With RPBE, we obtain for the fcc Ir Σ9 (114)[1-10] symmetrical tilt grain boundary containing N (0.8 solute atoms per nm²) (remark: the same calculation in r2SCAN missed its lab check; a lower structure may exist) a segregation energy at the most stable site, relative to the most stable site in bulk Ir (negative = bound) of -1.42 eV.

With r2SCAN+rVV10, we obtain for a short-circuited Al(001)/BaTiO3(001)/Al(001) capacitor with a tetragonal P4mm film (17 cation planes thick, ending in BaO, fcc Al strained to fit the film, started as one domain) (remark: not checked against measurements) a lower principal epitaxial strain of the electrode on the film (tensile positive) of -0.5 % and an electrode ε1 (higher principal value, matched to film, tensile +) of -0.5 %.

Calculations on CH3C(CH)O* + O* -> CH3C(C)O* + OH* on Pt (111) with harmonic transition-state theory on r2SCAN+rVV10//rev-vdW-DF2 (remark: the same calculation in rev-vdW-DF2 missed its lab check on barriers; a lower path, on which other bonds change too, may exist) yield a log10 of the site-normalized forward rate constant in s⁻¹ at unit coverages, 200 °C of -1.4, a log10 of the site-normalized forward rate constant in s⁻¹ at unit coverages, 300 °C of 1.2, a log10 of the site-normalized forward rate constant in s⁻¹ at unit coverages, 400 °C of 3.0 and a log10 of the reverse reaction rate per site in s⁻¹ at unit coverages and 300 °C of -0.6.

Calculations on gaseous SnF2(OH) (name: difluoro(hydroxo)tin) with binary-encounter-Bethe (BEB) theory on Hartree-Fock orbitals with an ωB97M-V threshold (remark: this method missed its lab check) yield a peak electron-impact total ionization cross section (TICS) of 6.54 Å².

Calculations on an additional rhenium atom in the amorphous W50Si20N30 matrix (relaxed from the largest voids, mean over sites) with r²SCAN (remark: this method missed its lab check; a learned potential made the glass; a lower path may be missing; single hops understate the barrier to diffusion) yield a migration barrier of the lowest-energy single hop, relative to its starting site of 1.71 eV.

With LAK on r2SCAN geometries, we obtain for an O atom (bonded to 3 Ga; 3.22 Å from the defect) at interstitial H (charge -1; as H on metal; nearest metals Ga at 1.6 Å, Ga at 2.0 Å, Ga at 2.7 Å, Ga at 2.9 Å and Ga at 2.9 Å) in amorphous Ga2O3 (remark: such values missed their lab check; a learned potential made the glass; usually not the lowest form at this charge) a C_Q(¹⁷O) of 6.02 MHz.

Calculations on an ordered monolayer of the sulfonic acid C10H5F17O3S (R-SO3H → RSO3* + ½ H2, R = 1H,1H,2H,2H-perfluorodecyl) on bare Co(0001) (3.17 molecules per nm², 1 per cell) with r2SCAN+rVV10 on rev-vdW-DF2 geometries (remark: not checked against measurements; uncertain by about 0.2 μB) yield a spin moment change Δms of the FM slab on coating of 0.4 μB per molecule.

With r2SCAN+rVV10//rev-vdW-DF2, we obtain for the reaction Ru(cyclo[CH2CHCHCHCHCH])(C6H6)* → Ru(C6H6)* + cyclo[CH2CHCHCHCHCH]* on Al/Ru-terminated RuAl(110) (remark: this method puts whole depositions too far uphill; an adsorbate's ring lies on the surface, and has nearly left its metal; the slab's lower magnetic state isn't used) an energy of reaction with all species adsorbed separately of -0.89 eV.

Calculations on boron incorporated on the silicon sublattice complexed with antisite carbon on the silicon sublattice in 4H-SiC (4H polytype, charge +1, on the Si site with 4 C at 1.88 to 1.89 Å) with r²SCAN (remark: such values missed their lab check) yield an initial-state C 1s BE shift vs. pristine bulk (one atom, 1.5 Å from defect center) of 2.92 eV, an initial-state C 1s BE shift vs. pristine bulk (one atom, 1.7 Å from defect center) of 4.19 eV, an initial-state C 1s core-level binding-energy shift relative to the perfect crystal (single atom 2.1 Å from the defect center, lower value of the 2 inequivalent sites at that distance) of 0.55 eV, an initial-state C 1s core-level shift (CLS, binding-energy scale) from pristine bulk for one atom in the shell 2.1 Å from the defect center, higher in value of the shell's 2 site classes of 0.65 eV, an initial-state C 1s core-level binding-energy shift relative to the perfect crystal (single atom 2.4 Å from the defect center, lower value of the 2 inequivalent sites at that distance) of 1.25 eV and an initial-state C 1s core-level shift (CLS, binding-energy scale) from pristine bulk for one atom in the shell 2.4 Å from the defect center, higher in value of the shell's 2 site classes of 1.35 eV.

With rev-vdW-DF2 with HSE06 band edges, we obtain for interstitial gold in zincblende CdTe (with the pure elements as reservoirs) (remark: a lower state may be missing; not checked against measurements) a formation energy for EF in the middle of the band gap of 1.08 eV and a stable charge state q at midgap EF of 1 e.

Calculations on Al on Ga's site with added H near the interface of amorphous Al2O3 on β-Ga2O3(-201) (7.0 Å into the β-Ga2O3 from interface 1) with HSE (remark: one site in one model; its depth differs with its charge) yield a total spin magnetic moment (q = +1) of 0.00 μB.

With HSE06 on r2SCAN geometries, we obtain for a Zn atom (bonded to 4 O; 2.71 Å from the defect) at interstitial H (charge +1; as a hydroxyl; nearest metals Zn at 2.4 Å, In at 2.5 Å, Zn at 2.5 Å, Ga at 2.6 Å and Zn at 2.7 Å) in amorphous In-Ga-Zn-O (In:Ga:Zn = 3:2:1) (remark: such values missed their lab check; a learned potential made the glass) a C_Q(⁶⁷Zn) of 19.7 MHz.